{"formula": "tetragonal chromium monoboride", "sg": "I4₁/amd, no. 141", "xc": "TASK", "density of states within about 0.2 eV of the Fermi level [states/eV per atom]": 0.464}
{"formula": "Ge3SiC4", "sg": "P-6m2", "xc": "HSE06 hybrid DFT", "calculated smallest direct gap [eV]": 2.261}
{"formula": "V5Pd", "sg": "P4/mmm", "xc": "DFT-LDA", "remark": "doubtful: it includes the strain energy of another functional's geometry", "energy of formation [eV/atom]": -0.07}
{"formula": "TaSnS2Se2", "sg": "P-3m1", "xc": "rVV10", "remark": "without LO-TO splitting", "top optical phonon [cm-1]": 337}
{"formula": "rhombohedral Mo4 Ta3", "sg": "R3m, no. 160", "xc": "PET-OMat-S (machine-learned potential)", "shear modulus (Hill average) [GPa]": 78.91, "Young's modulus (Hill average) [GPa]": 212.2, "energy relative to the I4/mmm structure [meV/atom]": 50.14, "Poisson's ratio (Hill average)": 0.344, "longitudinal speed of sound in a polycrystal [km/s]": 5.029, "transverse speed of sound in a polycrystal [km/s]": 2.450}
{"formula": "monoclinic Co1 Ge1 Sc2 Si1", "sg": "C2/m, no. 12", "xc": "r2SCAN meta-GGA", "calculated band gap [eV]": 0.00}
{"formula": "monoclinic Ge2 Nb2 Si4 W1", "sg": "C2/m, no. 12", "case": "[001] axis strained by +3%, remaining dimensions unchanged", "xc": "DFT-LDA", "calculated band gap [eV]": 0.00}
{"formula": "trigonal Nb2 S1 Se1 Te2", "sg": "P3m1, no. 156", "case": "P3m1 chemical order, 0% hetero-pairs", "xc": "r2SCAN meta-GGA", "density of states within about 0.4 eV of the Fermi level [states/eV per atom]": 0.727}
{"formula": "tetragonal Ba1 Cd1 O2", "sg": "P4/nmm, no. 129", "case": "keeping the BaZnO₂ lattice", "xc": "DFT (PBEsol)", "median energy of the optical transitions [eV]": 7.647}
{"formula": "orthorhombic Al1 Cd2", "sg": "Immm, no. 71", "xc": "DFT (PBEsol)", "bulk modulus [GPa]": 63}
{"formula": "tetragonal Cs1 Cu2 F6 Rb1", "sg": "I422, no. 97", "case": "external pressure of 2 GPa", "xc": "PET-MAD-S 1.6 (machine-learned potential)", "volume [Å³/atom]": 14.5}
{"formula": "trigonal Bi1 Br6 Ca1 Cs1", "sg": "P3̄1c, no. 163", "xc": "r2SCAN meta-GGA", "energy relative to the P312 order [meV/atom]": -0.055}